SrNb2O5 (space group I41/amd), wavelength: 633, thickness: 10
functional: PBEsol, from the optical spectrum
plasma frequency of the conduction electrons: 4.34 eV

PdHg (space group Pm-3m)
functional: r2SCAN, from the optical spectrum
plasma frequency of the conduction electrons: 7.14 eV

Lu2RuCF2 (space group Immm)
functional: r2SCAN+rVV10, from the optical spectrum
plasma frequency of the conduction electrons: 4.19 eV

LuCoGa5 (space group P4/mmm)
functional: r2SCAN, from the optical spectrum
plasma frequency of the conduction electrons: 4.86 eV

Mg<sub>3</sub>Pd (space group P6<sub>3</sub>/mmc)
functional: r2SCAN, from the optical spectrum
plasma frequency of the conduction electrons: 6.81 eV

YNiSi<sub>3</sub> (space group Cmmm), wavelength: 200, thickness: 10
functional: r2SCAN, from the optical spectrum
plasma frequency of the conduction electrons: 4.19 eV

LuPdCd (space group P-62m), wavelength: 633, thickness: 10
functional: PBE, from the optical spectrum
plasma frequency of the conduction electrons: 3.63 eV

tantalum disilicide (TaSi<sub>2</sub>) (space group I4/mmm)
functional: r2SCAN+rVV10, from the optical spectrum
plasma frequency of the conduction electrons: 5.87 eV
experiment: TaSi2 (P6222): plasma energy = 3.45 eV (optical)

Sr<sub>2</sub>Pd<sub>2</sub>Al (space group Fdd2)
functional: r2SCAN, from the optical spectrum
plasma frequency of the conduction electrons: 2.48 eV

Ca<sub>5</sub>Au<sub>4</sub>Te<sub>3</sub> (space group P-3m1)
functional: r2SCAN+rVV10, from the optical spectrum
plasma frequency of the conduction electrons: 2.33 eV

PtGaGe (space group F-43m)
functional: r2SCAN, from the optical spectrum
plasma frequency of the conduction electrons: 6.96 eV

CaAc<sub>2</sub>Te<sub>7</sub> (space group Cmmm)
functional: r2SCAN+rVV10, from the optical spectrum
plasma frequency of the conduction electrons: 5.15 eV